Simulation summary

Ti(CH3)Cl3 adsorbed on Si-terminated C54-TiSi2(111) precovered with 17.6 H per nm², 1.36 nm² cell; optB88-vdW//rev-vdW-DF2 (remark: the layer has a lower arrangement that the search missed; the search may have missed a lower arrangement of the layer; may include a further rebuilding of the surface; a rough estimate, and no saddle; the path's top lies elsewhere); penetration barrier through the adlayer, relative to the gas-phase molecule: 0.09 eV